Simulation summary

- cubic Y2O3 (space group Ia-3, No. 206), Ca-for-Y substitution (Ca_{Y}), 8a site, 6-fold coordinated by O, average neighbour distance 2.28 Å, with elemental reservoirs: HSE06 hybrid DFT (remark: a lower state may be missing; a hybrid suits this metal reservoir poorly; not checked against measurements) formation energy with the Fermi level at midgap 2.63 eV, q minimizing the formation energy E_f(q) at E_F = E_g/2 above the VBM -1 e, charge-state +2 formation energy (E_F at the VB maximum) 4.12 eV, charge-state +1 formation energy (E_F at the VB maximum) 4.31 eV, charge-state 0 formation energy (E_F at the VB maximum) 4.84 eV, charge-state -1 formation energy (E_F at the VB maximum) 5.46 eV
- GaP, Ta-for-Ga substitution (Ta_{Ga}), each chemical potential set to the energy per atom of the pure element: rev-vdW-DF2 with HSE06 band edges (remark: not checked against measurements) formation energy with the Fermi level at midgap 2.22 eV, q minimizing the formation energy E_f(q) at E_F = E_g/2 above the VBM 0.00 e